We ran r2SCAN+rVV10 on amorphous As5Se63Te32 (remark: a learned potential made the glass) and found that its phonon heat capacity C<sub>v</sub>(500 K) in the harmonic approximation is 0.261 J/g·K and its phonon heat capacity C<sub>v</sub>(600 K) in the harmonic approximation is 0.262 J/g·K.

When amorphous Si29Sn29In26Zn16 oxide is calculated with r2SCAN+rVV10 (remark: a learned potential made the glass), the phonon heat capacity C<sub>v</sub>(500 K) in the harmonic approximation is 0.529 J/g·K and the phonon heat capacity C<sub>v</sub>(600 K) in the harmonic approximation is 0.551 J/g·K.

When melt-quenched amorphous Ti–Bi–O (28.5 at.% Ti, 5.8 at.% Bi and 65.7 at.% O) is calculated with r2SCAN+rVV10 (remark: a learned potential made the glass), the phonon heat capacity C<sub>v</sub>(100 K) in the harmonic approximation is 0.198 J/g·K, the phonon heat capacity C<sub>v</sub>(150 K) in the harmonic approximation is 0.309 J/g·K, the phonon heat capacity C<sub>v</sub>(200 K) in the harmonic approximation is 0.396 J/g·K, the phonon heat capacity C<sub>v</sub>(250 K) in the harmonic approximation is 0.462 J/g·K, the phonon heat capacity C<sub>v</sub>(300 K) in the harmonic approximation is 0.510 J/g·K and the phonon heat capacity C<sub>v</sub>(400 K) in the harmonic approximation is 0.571 J/g·K.

We ran r2SCAN+rVV10 on melt-quenched amorphous Si–Ca–O–N (34.1 at.% Si, 3.4 at.% Ca, 44.4 at.% O and 18.1 at.% N) (remark: a learned potential made the glass) and found that its phonon heat capacity C<sub>v</sub>(100 K) in the harmonic approximation is 0.233 J/g·K, its phonon heat capacity C<sub>v</sub>(150 K) in the harmonic approximation is 0.384 J/g·K, its phonon heat capacity C<sub>v</sub>(200 K) in the harmonic approximation is 0.513 J/g·K, its phonon heat capacity C<sub>v</sub>(250 K) in the harmonic approximation is 0.623 J/g·K, its phonon heat capacity C<sub>v</sub>(300 K) in the harmonic approximation is 0.716 J/g·K and its phonon heat capacity C<sub>v</sub>(400 K) in the harmonic approximation is 0.857 J/g·K.

When melt-quenched amorphous Si–Sr–O–N (36.2 at.% Si, 5.4 at.% Sr, 19.3 at.% O and 39.1 at.% N) is calculated with r2SCAN+rVV10 (remark: a learned potential made the glass), the phonon heat capacity C<sub>v</sub>(500 K) in the harmonic approximation is 0.837 J/g·K and the phonon heat capacity C<sub>v</sub>(600 K) in the harmonic approximation is 0.893 J/g·K.

We ran r2SCAN+rVV10 on melt-quenched amorphous Si–Ca–O (22.5 at.% Si, 16.3 at.% Ca and 61.2 at.% O) (remark: a learned potential made the glass) and found that its phonon heat capacity C<sub>v</sub>(100 K) in the harmonic approximation is 0.293 J/g·K, its phonon heat capacity C<sub>v</sub>(150 K) in the harmonic approximation is 0.446 J/g·K, its phonon heat capacity C<sub>v</sub>(200 K) in the harmonic approximation is 0.565 J/g·K, its phonon heat capacity C<sub>v</sub>(250 K) in the harmonic approximation is 0.658 J/g·K, its phonon heat capacity C<sub>v</sub>(300 K) in the harmonic approximation is 0.733 J/g·K and its phonon heat capacity C<sub>v</sub>(400 K) in the harmonic approximation is 0.842 J/g·K.

We ran r2SCAN+rVV10 on amorphous Ga20Ge18S62 (remark: a learned potential made the glass) and found that its phonon heat capacity C<sub>v</sub>(500 K) in the harmonic approximation is 0.509 J/g·K and its phonon heat capacity C<sub>v</sub>(600 K) in the harmonic approximation is 0.516 J/g·K.

When melt-quenched amorphous La–Ta–Al–O (14 at.% La, 12.3 at.% Ta, 8.8 at.% Al and 64.9 at.% O) is calculated with r2SCAN+rVV10 (remark: a learned potential made the glass), the phonon heat capacity C<sub>v</sub>(100 K) in the harmonic approximation is 0.151 J/g·K, the phonon heat capacity C<sub>v</sub>(150 K) in the harmonic approximation is 0.220 J/g·K, the phonon heat capacity C<sub>v</sub>(200 K) in the harmonic approximation is 0.274 J/g·K, the phonon heat capacity C<sub>v</sub>(250 K) in the harmonic approximation is 0.314 J/g·K, the phonon heat capacity C<sub>v</sub>(300 K) in the harmonic approximation is 0.344 J/g·K and the phonon heat capacity C<sub>v</sub>(400 K) in the harmonic approximation is 0.384 J/g·K.

We ran r2SCAN+rVV10 on melt-quenched amorphous Si–Mg–O–N (30.3 at.% Si, 13.6 at.% Mg, 20.2 at.% O and 35.9 at.% N) (remark: a learned potential made the glass) and found that its phonon heat capacity C<sub>v</sub>(500 K) in the harmonic approximation is 0.993 J/g·K and its phonon heat capacity C<sub>v</sub>(600 K) in the harmonic approximation is 1.06 J/g·K.

When amorphous Hf30Nb27Ti23La20 oxide is calculated with r2SCAN+rVV10 (remark: a learned potential made the glass), the phonon heat capacity C<sub>v</sub>(500 K) in the harmonic approximation is 0.449 J/g·K and the phonon heat capacity C<sub>v</sub>(600 K) in the harmonic approximation is 0.465 J/g·K.

When a-WMo (atomic ratio W:Mo = 63:37) is calculated with DFT-r2SCAN (remark: a learned potential made the glass; some cells are partly ordered), the phonon heat capacity C<sub>v</sub>(100 K) in the harmonic approximation is 0.114 J/g·K, the phonon heat capacity C<sub>v</sub>(150 K) in the harmonic approximation is 0.138 J/g·K, the phonon heat capacity C<sub>v</sub>(200 K) in the harmonic approximation is 0.149 J/g·K, the phonon heat capacity C<sub>v</sub>(250 K) in the harmonic approximation is 0.154 J/g·K, the phonon heat capacity C<sub>v</sub>(300 K) in the harmonic approximation is 0.157 J/g·K and the phonon heat capacity C<sub>v</sub>(400 K) in the harmonic approximation is 0.160 J/g·K.

When amorphous Fe67Zr15Si12Cu6 is calculated with DFT-r2SCAN (remark: a learned potential made the glass; some cells are partly ordered), the phonon heat capacity C<sub>v</sub>(500 K) in the harmonic approximation is 0.415 J/g·K and the phonon heat capacity C<sub>v</sub>(600 K) in the harmonic approximation is 0.419 J/g·K.

We ran DFT-r2SCAN on melt-quenched amorphous TaZrN (atomic ratio Ta:Zr:N = 61:26:13) (remark: a learned potential made the glass; some cells are partly ordered) and found that its phonon heat capacity C<sub>v</sub>(100 K) in the harmonic approximation is 0.120 J/g·K, its phonon heat capacity C<sub>v</sub>(150 K) in the harmonic approximation is 0.143 J/g·K, its phonon heat capacity C<sub>v</sub>(200 K) in the harmonic approximation is 0.156 J/g·K, its phonon heat capacity C<sub>v</sub>(250 K) in the harmonic approximation is 0.164 J/g·K, its phonon heat capacity C<sub>v</sub>(300 K) in the harmonic approximation is 0.169 J/g·K and its phonon heat capacity C<sub>v</sub>(400 K) in the harmonic approximation is 0.175 J/g·K.

We ran r2SCAN+rVV10 on melt-quenched amorphous Si–Al–Zn–Ba–O (17.5 at.% Si, 9 at.% Al, 8.2 at.% Zn, 4.3 at.% Ba and 61 at.% O) (remark: a learned potential made the glass) and found that its phonon heat capacity C<sub>v</sub>(100 K) in the harmonic approximation is 0.241 J/g·K, its phonon heat capacity C<sub>v</sub>(150 K) in the harmonic approximation is 0.354 J/g·K, its phonon heat capacity C<sub>v</sub>(200 K) in the harmonic approximation is 0.446 J/g·K, its phonon heat capacity C<sub>v</sub>(250 K) in the harmonic approximation is 0.521 J/g·K, its phonon heat capacity C<sub>v</sub>(300 K) in the harmonic approximation is 0.583 J/g·K and its phonon heat capacity C<sub>v</sub>(400 K) in the harmonic approximation is 0.672 J/g·K.

When a-Fe<sub>2</sub>NiP is calculated with DFT-r2SCAN (remark: a learned potential made the glass), the phonon heat capacity C<sub>v</sub>(100 K) in the harmonic approximation is 0.253 J/g·K, the phonon heat capacity C<sub>v</sub>(150 K) in the harmonic approximation is 0.346 J/g·K, the phonon heat capacity C<sub>v</sub>(200 K) in the harmonic approximation is 0.398 J/g·K, the phonon heat capacity C<sub>v</sub>(250 K) in the harmonic approximation is 0.428 J/g·K, the phonon heat capacity C<sub>v</sub>(300 K) in the harmonic approximation is 0.446 J/g·K and the phonon heat capacity C<sub>v</sub>(400 K) in the harmonic approximation is 0.467 J/g·K.

We ran DFT-r2SCAN on a-NiTaBP (atomic ratio Ni:Ta:B:P = 44:31:18:7) (remark: a learned potential made the glass) and found that its phonon heat capacity C<sub>v</sub>(500 K) in the harmonic approximation is 0.274 J/g·K and its phonon heat capacity C<sub>v</sub>(600 K) in the harmonic approximation is 0.279 J/g·K.